At the AMSET without the carriers' screening of phonons (r2SCAN's bands fitted to HSE06's, with spin-orbit coupling) level, Sb2 Se6 Zn3 in I4̄3m (temperature: 900, bands: hse06, carriers: electrons, doping: 19) shows a Seebeck coefficient with 10¹⁹ electrons per cm³ at 900 K by AMSET of -477 μV/K, a peak power factor with electrons at 900 K by AMSET of 5.5 μW/(cm K²), a peak power factor with electrons at 900 K by AMSET along the best axis of 5.5 μW/(cm K²), a ratio of the best axis's peak power factor with electrons at 900 K by AMSET to the worst axis's at that doping of 1.0 and a peak figure of merit with electrons at 900 K for an assumed lattice of 0.43. According to AMSET without the carriers' screening of phonons (r2SCAN's bands fitted to HSE06's, with spin-orbit coupling), Ge2 S1 Se1 in Pmc2₁ (temperature: 900, bands: hse06, carriers: electrons, doping: 19) has a Seebeck coefficient with 10¹⁹ electrons per cm³ at 900 K by AMSET of -506 μV/K, a peak power factor with electrons at 900 K by AMSET of 36.6 μW/(cm K²), a peak power factor with electrons at 900 K by AMSET along the best axis of 52.1 μW/(cm K²), a ratio of the best axis's peak power factor with electrons at 900 K by AMSET to the worst axis's at that doping of 2.2 and a peak figure of merit with electrons at 900 K for an assumed lattice of 1.60. According to AMSET without the carriers' screening of phonons (r2SCAN's bands fitted to HSE06's, with spin-orbit coupling), Se1 Sn3 Te2 in Pnma has a Seebeck coefficient with 10¹⁹ electrons per cm³ at 900 K by AMSET of -353 μV/K, a rate at which polar phonons scatter electrons in the pure crystal at 900 K of 109.9 per ps and a share of polar phonons in the pure crystal's scattering of electrons at 900 K of 84 %. According to AMSET without the carriers' screening of phonons (r2SCAN's bands fitted to HSE06's, with spin-orbit coupling), Au3 Lu1 O6 in C2/m (temperature: 900, bands: hse06, carriers: electrons, doping: 19) has a Seebeck coefficient with 10¹⁹ electrons per cm³ at 900 K by AMSET of -541 μV/K, a peak power factor with electrons at 900 K by AMSET of 4.8 μW/(cm K²), a peak power factor with electrons at 900 K by AMSET along the best axis of 10.3 μW/(cm K²), a ratio of the best axis's peak power factor with electrons at 900 K by AMSET to the worst axis's at that doping of 39.1 and a peak figure of merit with electrons at 900 K for an assumed lattice of 0.35. According to AMSET without the carriers' screening of phonons (r2SCAN's bands fitted to HSE06's, with spin-orbit coupling), Ba2 Se2 Te2 Zr1 in Pbam (temperature: 900, bands: hse06, carriers: electrons, doping: 19) has a Seebeck coefficient with 10¹⁹ electrons per cm³ at 900 K by AMSET of -453 μV/K, a peak power factor with electrons at 900 K by AMSET of 5.6 μW/(cm K²), a peak power factor with electrons at 900 K by AMSET along the best axis of 16.6 μW/(cm K²), a ratio of the best axis's peak power factor with electrons at 900 K by AMSET to the worst axis's at that doping of 565.9 and a peak figure of merit with electrons at 900 K for an assumed lattice of 0.41. According to AMSET without the carriers' screening of phonons (r2SCAN's bands fitted to HSE06's, with spin-orbit coupling), As3 Be2 P1 Sn2 in C2 has a Seebeck coefficient with 10¹⁹ electrons per cm³ at 900 K by AMSET of -425 μV/K, a rate at which polar phonons scatter electrons in the pure crystal at 900 K of 49.4 per ps and a share of polar phonons in the pure crystal's scattering of electrons at 900 K of 88 %. According to AMSET without the carriers' screening of phonons (r2SCAN's bands fitted to HSE06's, with spin-orbit coupling), Ga4As3P in P-43m has a Seebeck coefficient with 10¹⁹ electrons per cm³ at 900 K by AMSET of -314 μV/K and a rate at which polar phonons scatter electrons in the pure crystal at 900 K of 28.7 per ps. According to AMSET without the carriers' screening of phonons (r2SCAN's bands fitted to HSE06's, with spin-orbit coupling), Ag2 O3 Pd1 in Cm (temperature: 900, bands: hse06, carriers: electrons, doping: 19) has a Seebeck coefficient with 10¹⁹ electrons per cm³ at 900 K by AMSET of -469 μV/K. At the AMSET without the carriers' screening of phonons (r2SCAN's bands fitted to HSE06's, with spin-orbit coupling) level, Sr4PtBi2 in I-42d (temperature: 900, bands: hse06, carriers: electrons, doping: 19) shows a Seebeck coefficient with 10¹⁹ electrons per cm³ at 900 K by AMSET of -395 μV/K, a peak power factor with electrons at 900 K by AMSET of 12.0 μW/(cm K²), a peak power factor with electrons at 900 K by AMSET along the best axis of 22.1 μW/(cm K²), a ratio of the best axis's peak power factor with electrons at 900 K by AMSET to the worst axis's at that doping of 3.2 and a peak figure of merit with electrons at 900 K for an assumed lattice of 0.88. At the AMSET without the carriers' screening of phonons (r2SCAN's bands fitted to HSE06's, with spin-orbit coupling) level, Pb3 Se4 Sr1 in Pm3̄m (temperature: 900, bands: hse06, carriers: electrons, doping: 19) shows a Seebeck coefficient with 10¹⁹ electrons per cm³ at 900 K by AMSET of -224 μV/K, a peak power factor with electrons at 900 K by AMSET of 9.2 μW/(cm K²), a peak power factor with electrons at 900 K by AMSET along the best axis of 9.2 μW/(cm K²), a ratio of the best axis's peak power factor with electrons at 900 K by AMSET to the worst axis's at that doping of 1.0 and a peak figure of merit with electrons at 900 K for an assumed lattice of 0.47. At the AMSET without the carriers' screening of phonons (r2SCAN's bands fitted to HSE06's, with spin-orbit coupling) level, LiTlS in P4/nmm (temperature: 900, bands: hse06, carriers: electrons, doping: 19) shows a Seebeck coefficient with 10¹⁹ electrons per cm³ at 900 K by AMSET of -429 μV/K, a peak power factor with electrons at 900 K by AMSET of 9.5 μW/(cm K²), a peak power factor with electrons at 900 K by AMSET along the best axis of 10.2 μW/(cm K²), a ratio of the best axis's peak power factor with electrons at 900 K by AMSET to the worst axis's at that doping of 1.3 and a peak figure of merit with electrons at 900 K for an assumed lattice of 0.59. At the AMSET without the carriers' screening of phonons (r2SCAN's bands fitted to HSE06's, with spin-orbit coupling) level, β-Mg3As2 in P-3m1 (temperature: 900, bands: hse06, carriers: electrons, doping: 19) shows a Seebeck coefficient with 10¹⁹ electrons per cm³ at 900 K by AMSET of -460 μV/K, a peak power factor with electrons at 900 K by AMSET of 40.1 μW/(cm K²), a peak power factor with electrons at 900 K by AMSET along the best axis of 46.3 μW/(cm K²), a ratio of the best axis's peak power factor with electrons at 900 K by AMSET to the worst axis's at that doping of 1.7 and a peak figure of merit with electrons at 900 K for an assumed lattice of 1.54. At the AMSET without the carriers' screening of phonons (r2SCAN's bands fitted to HSE06's, with spin-orbit coupling) level, Ag3 P6 Sn5 in I4̄3m (temperature: 900, bands: hse06, carriers: electrons, doping: 19) shows a Seebeck coefficient with 10¹⁹ electrons per cm³ at 900 K by AMSET of -383 μV/K, a peak power factor with electrons at 900 K by AMSET of 44.4 μW/(cm K²), a peak power factor with electrons at 900 K by AMSET along the best axis of 44.4 μW/(cm K²), a ratio of the best axis's peak power factor with electrons at 900 K by AMSET to the worst axis's at that doping of 1.0 and a peak figure of merit with electrons at 900 K for an assumed lattice of 2.11. At the AMSET without the carriers' screening of phonons (r2SCAN's bands fitted to HSE06's, with spin-orbit coupling) level, Mo1 Na1 O2 in P1̄ (temperature: 900, bands: hse06, carriers: electrons, doping: 19) shows a Seebeck coefficient with 10¹⁹ electrons per cm³ at 900 K by AMSET of -600 μV/K, a peak power factor with electrons at 900 K by AMSET of 12.4 μW/(cm K²), a peak power factor with electrons at 900 K by AMSET along the best axis of 30.7 μW/(cm K²), a ratio of the best axis's peak power factor with electrons at 900 K by AMSET to the worst axis's at that doping of 191.6 and a peak figure of merit with electrons at 900 K for an assumed lattice of 0.88. At the AMSET without the carriers' screening of phonons (r2SCAN's bands fitted to HSE06's, with spin-orbit coupling) level, Cs2 Se4 Zn3 in Ibam (temperature: 900, bands: hse06, carriers: electrons, doping: 19) shows a Seebeck coefficient with 10¹⁹ electrons per cm³ at 900 K by AMSET of -262 μV/K, a peak power factor with electrons at 900 K by AMSET of 3.1 μW/(cm K²), a peak power factor with electrons at 900 K by AMSET along the best axis of 3.3 μW/(cm K²), a ratio of the best axis's peak power factor with electrons at 900 K by AMSET to the worst axis's at that doping of 1.1 and a peak figure of merit with electrons at 900 K for an assumed lattice of 0.23. At the AMSET without the carriers' screening of phonons (r2SCAN's bands fitted to HSE06's, with spin-orbit coupling) level, schafarzikite-type MgSb₂O₄ (temperature: 900, bands: hse06, carriers: electrons, doping: 19) shows a Seebeck coefficient with 10¹⁹ electrons per cm³ at 900 K by AMSET of -489 μV/K, a peak power factor with electrons at 900 K by AMSET of 3.8 μW/(cm K²), a peak power factor with electrons at 900 K by AMSET along the best axis of 9.8 μW/(cm K²), a ratio of the best axis's peak power factor with electrons at 900 K by AMSET to the worst axis's at that doping of 12.0 and a peak figure of merit with electrons at 900 K for an assumed lattice of 0.26. At the AMSET without the carriers' screening of phonons (r2SCAN's bands fitted to HSE06's, with spin-orbit coupling) level, CuBTe2 in I-42d (temperature: 900, bands: hse06, carriers: electrons, doping: 19) shows a Seebeck coefficient with 10¹⁹ electrons per cm³ at 900 K by AMSET of -481 μV/K, a peak power factor with electrons at 900 K by AMSET of 92.4 μW/(cm K²), a peak power factor with electrons at 900 K by AMSET along the best axis of 114.1 μW/(cm K²), a ratio of the best axis's peak power factor with electrons at 900 K by AMSET to the worst axis's at that doping of 1.4 and a peak figure of merit with electrons at 900 K for an assumed lattice of 3.43. At the AMSET without the carriers' screening of phonons (r2SCAN's bands fitted to HSE06's, with spin-orbit coupling) level, AgScTe2 in P63mc (temperature: 900, bands: hse06, carriers: electrons, doping: 19) shows a Seebeck coefficient with 10¹⁹ electrons per cm³ at 900 K by AMSET of -528 μV/K, a peak power factor with electrons at 900 K by AMSET of 31.6 μW/(cm K²), a peak power factor with electrons at 900 K by AMSET along the best axis of 46.6 μW/(cm K²), a ratio of the best axis's peak power factor with electrons at 900 K by AMSET to the worst axis's at that doping of 21.7 and a peak figure of merit with electrons at 900 K for an assumed lattice of 1.49. At the AMSET without the carriers' screening of phonons (r2SCAN's bands fitted to HSE06's, with spin-orbit coupling) level, beta′-molybdic anhydride (temperature: 900, bands: hse06, carriers: electrons, doping: 19) shows a Seebeck coefficient with 10¹⁹ electrons per cm³ at 900 K by AMSET of -464 μV/K, a peak power factor with electrons at 900 K by AMSET of 7.1 μW/(cm K²), a peak power factor with electrons at 900 K by AMSET along the best axis of 14.9 μW/(cm K²), a ratio of the best axis's peak power factor with electrons at 900 K by AMSET to the worst axis's at that doping of 4.8 and a peak figure of merit with electrons at 900 K for an assumed lattice of 0.46. According to AMSET without the carriers' screening of phonons (r2SCAN's bands fitted to HSE06's, with spin-orbit coupling), scheelite-type PbWO4 in I41/a (temperature: 900, bands: hse06, carriers: electrons, doping: 19) has a Seebeck coefficient with 10¹⁹ electrons per cm³ at 900 K by AMSET of -550 μV/K, a peak power factor with electrons at 900 K by AMSET of 4.0 μW/(cm K²), a peak power factor with electrons at 900 K by AMSET along the best axis of 5.6 μW/(cm K²), a ratio of the best axis's peak power factor with electrons at 900 K by AMSET to the worst axis's at that doping of 6.0 and a peak figure of merit with electrons at 900 K for an assumed lattice of 0.33. At the AMSET without the carriers' screening of phonons (r2SCAN's bands fitted to HSE06's, with spin-orbit coupling) level, Cu2MoO4 in P2/c (temperature: 900, bands: hse06, carriers: electrons, doping: 19) shows a Seebeck coefficient with 10¹⁹ electrons per cm³ at 900 K by AMSET of -613 μV/K, a peak power factor with electrons at 900 K by AMSET of 7.1 μW/(cm K²), a peak power factor with electrons at 900 K by AMSET along the best axis of 9.9 μW/(cm K²), a ratio of the best axis's peak power factor with electrons at 900 K by AMSET to the worst axis's at that doping of 2.1 and a peak figure of merit with electrons at 900 K for an assumed lattice of 0.56. According to AMSET without the carriers' screening of phonons (r2SCAN's bands fitted to HSE06's, with spin-orbit coupling), Mo2 Se1 Te3 in P6₃/mmc (temperature: 900, bands: hse06, carriers: electrons, doping: 19) has a Seebeck coefficient with 10¹⁹ electrons per cm³ at 900 K by AMSET of -522 μV/K. At the AMSET without the carriers' screening of phonons (r2SCAN's bands fitted to HSE06's, with spin-orbit coupling) level, TlScSe2 in R-3m (temperature: 900, bands: hse06, carriers: electrons, doping: 19) shows a Seebeck coefficient with 10¹⁹ electrons per cm³ at 900 K by AMSET of -513 μV/K, a peak power factor with electrons at 900 K by AMSET of 11.9 μW/(cm K²), a peak power factor with electrons at 900 K by AMSET along the best axis of 15.2 μW/(cm K²), a ratio of the best axis's peak power factor with electrons at 900 K by AMSET to the worst axis's at that doping of 2.8 and a peak figure of merit with electrons at 900 K for an assumed lattice of 0.74. At the AMSET without the carriers' screening of phonons (r2SCAN's bands fitted to HSE06's, with spin-orbit coupling) level, Cu2 S3 Si1 Te1 Zn1 in Cm shows a Seebeck coefficient with 10¹⁹ electrons per cm³ at 900 K by AMSET of -322 μV/K and a rate at which polar phonons scatter electrons in the pure crystal at 900 K of 98.7 per ps.